Computed values

Calculations on a surface Ti atom (bonded to H and 8 Si, and to Si of the adsorbate; 0.1 Å above the adsorbate-free surface's top heavy atom) beside intact adsorbed SiH3(NiPr2) on clean C54-TiSi2(001) (at a coverage of 0.64/nm²) with RPBE ΔSCF on r2SCAN+rVV10 geometries (remark: its lab check passed, but had no case like this; the thin slab distorts; the surface is metastable, as it has a lower form; a bond of the surface opens) yield a Ti 2p3/2 binding energy shift relative to the substrate peak of 0.46 eV. Calculations on a Ti atom (in C11H18OTi; bonded to O and 5 C, and to 2 O of the surface) of the adsorbed product of the step O-H* + O-Ti(C5Me5)(OMe)2* → (O)2Ti(C5Me5)(OMe)* + MeOH (earlier: Ti(C5Me5)(OMe)3 binds at O-H and loses OMe as MeOH) on TiO2(001) (anatase, hydroxylated, terminal OH at 4.7 nm⁻²) (at a coverage of 0.78/nm²) with HSE06 ΔSCF on r2SCAN+rVV10 geometries (remark: its lab check passed, but had no case like this; the real surface's full reconstruction is left out; the product may have lower forms; less sure for a transition metal in a compound) yield a Ti 2p3/2 binding energy shift relative to the substrate peak of -1.62 eV. With RPBE ΔSCF on r2SCAN+rVV10 geometries, we obtain for a surface Ti atom (bonded to 5 N, and to C of the adsorbate; 0.1 Å below the adsorbate-free surface's top heavy atom; one of 4 alike) beside reacted CF (split into C (on N and Ti) and F (on Ti)) on pristine TiN(100) (at a coverage of 0.86/nm²) (remark: its lab check passed, but had no case like this; other products may be lower) a Ti 2p3/2 binding energy shift relative to the substrate peak of 0.11 eV.